DFT results

Q: What does r²SCAN+rVV10 give for Cs<sub>2</sub>AgAsI<sub>6</sub> (P-3m1, no. 164)?
A: The magnetic moment is 0.00 μB/atom.

Q: What does DFT-PBE give for BeB2O4 (I-42d)?
A: The magnetic moment is 0.00 μB/atom.